r²SCAN gives Ag1 Au1 Ga4 (P4/mmm, tetragonal) a calculated band gap of 0.0 eV.

HSE06 gives Ag1 Pd3 (Pmm2, orthorhombic) a calculated band gap of 0.0 eV.